Calculated properties

r2SCAN+rVV10 run on Ca2Au3Zn4Sn (space group C222), Pd on the Au site (8-fold site), 1 in 9 finished: density of states within about 0.4 eV of the Fermi level = 0.382 states/eV per atom
HSE06 run on TaPd5Zn4 (space group P4/mmm) finished: calculated band gap = 0.0 eV
PBEsol run on PdNi, (001) film, about 9 Å thick ({311} on the underlying cubic axes), with Pt for the outermost Pd finished: work function = 5.5 eV
r2SCAN+D3(BJ) run on Nb2Pt2S4Te3Se (space group P1) finished: volume = 22 Å³ per atom
HSE06 run on Ni2AgSn (space group Ama2), (100) surface, 6.6 Å film finished: density of states within about 0.2 eV of the Fermi level = 0.371 states/eV per atom
r2SCAN+rVV10 run on MnRhAsO (space group P4/nmm), neutral Rh vacancy, 32-atom cell, from the pure elements (remark: doubtful: it includes the strain energy of another functional's geometry) finished: formation energy = 2.3 eV
PBEsol run on CoPtO3 (space group Cmmm) finished: formation energy = -0.7 eV per atom
optPBE-vdW run on Cd3Hg3S4Te2 (space group P3m1), neutral Hg vacancy (site 3 of 3), 48-atom cell, from the pure elements finished: formation energy = 0.5 eV
MACE-MPA-0 (machine-learned potential) run on Mg2Cd2S2TeSe (space group Pm) finished: bulk modulus = 44 GPa
r2SCAN run on HfPd5Al (space group P4/mmm), neutral Al-on-Pd antisite defect (11-fold site), 56-atom cell finished: mean outward shift of the defect site's first shell of neighbours = -0.017 Å, largest shift of a host atom = 0.197 Å
r2SCAN+rVV10 run on La2Cu3MnGe4 (space group P-4m2), neutral Mn-on-Ge antisite defect (site 1 of 3), 30-atom cell finished: density of states within about 0.4 eV of the Fermi level = 0.325 states/eV per atom, spin polarisation near the Fermi level = 10.81 %, net spin moment of the cell = 16.92 μB, largest spin moment on one atom = 4.107 μB
PBEsol+DMFT run on WNi2 (space group Immm), (110) surface, 4.2 Å film finished: largest lasting moment of a d shell in the paramagnet = 0.085 μB, largest instantaneous moment of a d shell = 1.045 μB, mass enhancement of the quasiparticles = 1.264